Calculations on SrHfF6 (Fm-3m) (ion: Pb2+) with r2SCAN with spin-orbit coupling, ΔSCF scaled to measurement yield an energy of Pb²⁺'s A band in absorption of 6.53 eV.